Formula & Case & Functional & Remark & IR int. loss (normalized per cell, height-matched single line) [km/mol] \\
\hline
α-cristobalite SiO$_2$(101) surface with 4.9 single silanol groups per nm² & loss peak (mostly the O-H stretch of hydrogen-bonded OH bonded to Si) in the infrared difference spectrum (after less before, reacting groups only, field normal to the surface, 20 cm-1 line width) of the step Hf-O-H* + SiMe3(NMe2) → Hf-O-SiMe3* + HNMe2 (earlier: HfCl4 binds at O-H and loses Cl as HCl, then H2O replaces the grafted group's Cl with OH, releasing HCl (three times)), in-plane cell area of 1.6 nm² & r2SCAN+rVV10 & not checked against measurements; the product may have lower forms & 190 \\
β-Si3N4(0001) with 6.0 NH2 and 6.0 NH per nm² & loss peak (mostly the N-H stretch of hydrogen-bonded NH2 bonded to Si; the lower in wavenumber of 2 such) in the infrared difference spectrum (after less before, reacting groups only, field normal to the surface, 20 cm-1 line width) of the step N-H* + N-Hf(NH2)3* → (N)2Hf(NH2)2* + NH3 (earlier: HfCl4 binds at N-H and loses Cl as HCl, then NH3 replaces the grafted group's Cl with NH2, releasing HCl (three times)), 1.5 nm² cell & r2SCAN+rVV10 & not checked against measurements; the product may have lower forms & 100 \\